DFT results

| Crystal | Symmetry | Method | Elastic Debye temperature [K] |
|---|---|---|---|
| orthorhombic Ga₆As₅Sb | No. 25 | PET-OMat-S+D3(BJ) (machine-learned potential) | 304.2 |
| trigonal KTlS | No. 156 | DFT-PBEsol | 142.1 |
| orthorhombic Ga₂Al₂PSb₃ | No. 25 | DFT-PBEsol | 297.6 |
| tetragonal Cs₂SrH₄ | No. 139 | DFT-PBEsol | 196.0 |
| orthorhombic CsSnCl₃ | No. 62 | PET-OMAD-S+D3(BJ) (machine-learned potential) | 170.2 |
| orthorhombic Ti₅Te | No. 65 | DFT-PBEsol | 311.0 |
| rhombohedral Cs₂AgBr | No. 160 | DFT-PBEsol | 88.28 |
| tetragonal ZrPt₂Ni | No. 123 | hybrid DFT (HSE06) | 366.2 |
| tetragonal Ti₂Rh₂BiAs | No. 115 | hybrid DFT (HSE06) | 321.1 |
| cubic Sr₂AlAsO₆ | No. 225 | DFT-PBEsol | 702.4 |
| orthorhombic AgTlS | No. 62 | DFT (r2SCAN) | 135.6 |
| trigonal SrNbSbO₆ | No. 149 | DFT-PBEsol | 390.5 |
| rhombohedral CoGaF₆ | No. 148 | DFT-PBEsol | 434.4 |
| MgCrO4 | Cmcm | DFT (r2SCAN) | 555.8 |
| Zr3B4 | Immm | hybrid DFT (HSE06) | 785.6 |
| tetragonal Nb₂PtAu | No. 139 | DFT-PBEsol | 332.4 |
| tetragonal ScInAl₂N₄ | No. 115 | DFT-PBEsol | 560.3 |
| monoclinic ordered In₀.₆₂₅Al₀.₃₇₅P | No. 8 | MACE-MPA-0 (machine-learned potential) | 346.9 |
| TaRh2Ni | P4/mmm | DFT-PBEsol | 440.2 |
| tetragonal SrAgO₂ | No. 123 | DFT (LDA) | 420.9 |
| rhombohedral CsRhSe₂ | No. 160 | DFT-PBEsol | 242.9 |
| MgCd2STe2 | Cm | DFT-PBEsol | 183.3 |
| orthorhombic Ga₂Al₂As₃Sb | No. 38 | PET-MAD-S 1.6 (machine-learned potential) | 320.5 |
| orthorhombic InGa₅PBi₅ | No. 25 | DFT-PBEsol | 178.5 |